Calculated properties

rev-vdW-DF2 gives ordered PtSSe0.5Te0.5 (P3m1) a calculated band gap of 0.00 eV.